DFT results

Crystal, Symmetry, System, Functional, Remark, Result
MgPd4Sn2, "R-3m, #166", -, r2SCAN-L, -, density of states within about 0.2 eV of the Fermi level 0.464 states/eV per atom
Ba3CaMg, "Cmcm, #63", -, HISS, -, density of states within about 0.2 eV of the Fermi level 1.150 states/eV per atom
Ba2CuO4(001) surface, "I4/mmm, #139", 6.4 Å film, HSE06 hybrid DFT, -, density of states within about 0.2 eV of the Fermi level 0.126 states/eV per atom
La4Sn2O, "I4/mmm, #139", -, OFR2, -, density of states within about 0.2 eV of the Fermi level 1.178 states/eV per atom
Sc4GaAlN2, P-6m2, "(11-20) surface, 8.0 Å film", DFT (PBEsol), -, density of states within about 0.2 eV of the Fermi level 0.658 states/eV per atom
Lu2Ni2In(100) surface, "P4/mbm, #127", 10.8 Å film, optB88-vdW, doubtful, density of states within about 0.2 eV of the Fermi level 0.669 states/eV per atom
TaPt2(001) surface, "Pnma, #62", 12.8 Å film, mBEEF, -, density of states within about 0.2 eV of the Fermi level 0.476 states/eV per atom
MnFe, P-3m1, -, MVS, -, density of states within about 0.2 eV of the Fermi level 1.163 states/eV per atom; mean Fermi velocity 3.161 10⁵ m/s